{"formula": "NaSrP₃O₉", "sg": "P1̄, No. 2", "case": "at 300 K", "xc": "r²SCAN", "ω at 50% κph accumulation (100 nm grains) [cm⁻¹]": 61, "ω at 90% κph accumulation (100 nm grains) [cm⁻¹]": 535}
{"formula": "Ca2B2O5", "sg": "P21/c", "xc": "r²SCAN", "highest longitudinal-optic (LO) polar mode frequency [cm⁻¹]": 1503}
{"formula": "MgIn₄SnS₈", "sg": "R3m, No. 160", "xc": "r²SCAN", "1D u_rms(Mg) at 298 K [Å]": 0.112, "1D u_rms(In) at 298 K [Å]": 0.115, "1D u_rms(Sn) at 298 K [Å]": 0.124, "1D u_rms(S) at 298 K [Å]": 0.112}
{"formula": "MgCu4In", "sg": "F-43m", "xc": "r²SCAN", "electron–phonon coupling constant λ": 0.37, "partial λ of the lowest three phonon branches relative to λ_tot [%]": 30, "Tc [K]": 0.13, "anisotropic Tc [K]": 0.15, "Tc (McMillan) [K]": 0.15, "Allen–Dynes Tc [K]": 0.15}
{"formula": "ZnSc₂Se₄ spinel", "xc": "r²SCAN+SOC", "remark": "The undoped crystal's own electrons and holes change the coefficient by 10 μV/K or more up to 10¹⁸ per cm³ at 600 K and up to 10¹⁹ at 900 K, and the second set's often at heavier doping and lower temperature too. Those values, of which some even have their sign reversed, hang on the gap, and on giving electrons and holes the same relaxation time. r2SCAN usually makes a gap too narrow. HSE06 gives these bands a gap of 0.85 eV", "intrinsic electron or hole concentration at room temperature [per cm³]": 4.7e+15, "intrinsic electron or hole concentration at 600 K [per cm³]": 5.9e+17, "intrinsic electron or hole concentration at 900 K [per cm³]": 4e+18}
{"formula": "pre-perovskite PbTiO3", "sg": "I4/m", "case": "O 1s core level", "xc": "HSE", "core-level binding energy referenced to the VBM [eV]": 526.90}
{"formula": "Sr₄CoSbO₈", "sg": "Cmmm, No. 65", "xc": "r²SCAN+U", "remark": "has imaginary modes; without LO-TO splitting", "ω_max(Γ) [cm⁻¹]": 763}
{"formula": "shannonite (dilead oxycarbonate)", "xc": "r²SCAN", "elastic constant C44 [GPa]": 14.4, "elastic constant C55 [GPa]": 18.7, "elastic constant C66 [GPa]": 13.7}
{"formula": "In₂Te₃ (diindium tritelluride)", "sg": "Cc, No. 9", "xc": "HSE06+SOC", "intrinsic S at 600 K [μV/K]": -501, "intrinsic S at 900 K [μV/K]": -334}
{"formula": "Ca₂Pm₃Tl₄", "sg": "P3̄m1, No. 164", "xc": "r²SCAN", "smallest thallium–thallium separation d_min [Å]": 3.16, "NN Pm–Tl separation [Å]": 3.19, "NN Ca–Tl separation [Å]": 3.35}
{"formula": "Al₁₁O₁₅N", "sg": "P1, No. 1", "case": "at 300 K", "xc": "r²SCAN", "ω at 50% κph accumulation [cm⁻¹]": 111, "ω at 90% κph accumulation [cm⁻¹]": 219}
{"formula": "Ni₂Mn₃O₈", "sg": "C2/m, No. 12", "case": "at 600 K", "xc": "r²SCAN+U", "heat-carrier mean free path (median) [nm]": 42, "median vg of heat-carrying phonons [km/s]": 4.0, "median phonon lifetime (heat-carrying modes) [ps]": 9.4}